DFT results

- Co6Fe5Mn (Immm): r2SCAN meta-GGA crystallographic density Dx 8.27 g cm⁻³, E_hull (compound itself excluded from the hull) -5 meV/atom, cohesive energy per atom 4.81 eV atom⁻¹, DOS at EF 0.18 per eV per atom
- Al2WV3C2 (P3m1): r2SCAN meta-GGA V/N 12.2 Å3/atom
- NiMnSi2 (P21): r2SCAN+DMFT at 600 K with a fixed double counting change in resistivity ρ on lowering the assumed scattering rate from Γ to Γ/10 39 %, paramagnetic DMFT electronic thermal conductivity at 600 K 4.6 W/m-K
- TiZnGd2O6 (P21/c): r2SCAN+U highest magnetic moment on any atom 6.85 Bohr magnetons, magnetization 0.00 T, energy change from FM to the most stable non-FM ordering -2 meV per magnetic atom
- TiP-type HfAs (P63/mmc): rev-vdW-DF2 crystallographic density Dx 10.70 g cm⁻³, E_hull (compound itself excluded from the hull) -159 meV/atom, DOS at EF 0.28 per eV per atom
- Bi5Sr8As (I-4): DFT (PBEsol) ΔHf -0.95 eV atom⁻¹
- AlCdGd3S7 (P63), temperature: 300: Boltzmann equation in the hybrid HSE06 mean relative phonon linewidth at 300 K (BTE, HSE06) 2.75 %, wave-like tunneling fraction of κL at 300 K from the Boltzmann transport equation with HSE06 17.45 %
- ZnMg2S3(0 1 0) surface (Cmc21): r2SCAN+rVV10 surface formation energy 0.68 J m-2
- Fe2MnCl8 (C2/m): r2SCAN+U+rVV10 highest magnetic moment on any atom 4.45 Bohr magnetons, magnetization 0.00 T, energy change from FM to the most stable non-FM ordering -52 meV per magnetic atom
- AuSb (Fm-3m), wavelength: 633, thickness: 10: r2SCAN, for the best-conducting or the mean polarisation lowest plasmon excitation energy (polarization-averaged or polarized along the best-conducting direction) 9.61 eV
- Sc2ZnO4 (Fd-3m): r2SCAN meta-GGA theoretical E_gap 3.66 eV
- Pb2CaO3 (Pnma): phonons at Γ and the response to a field (r2SCAN) static dielectric constant used in AMSET 13.0, effective polar-optical-phonon (POP) energy 45 meV